Crystal	Symmetry	Method	ε_elec from r2SCAN	lab value
HgS2O7	P21/c	r2SCAN	2.83	-
zincblende MgSe	F-43m	r2SCAN	4.24	MgSe (rock-salt, Fm-3m): electronic permittivity = 5.95
Mg2Al2Si2O9	P-3c1	r2SCAN	3.10	-
CaSn2I6	R-3m	r2SCAN	5.38	-
Tl3Zr2Br9	P63/m	r2SCAN	4.75	-
Na2MgC4	P-4m2	r2SCAN	2.41	-
YPaO4	R-3m	r2SCAN	4.89	-
Rb3VSe4	Pnma	r2SCAN	4.30	-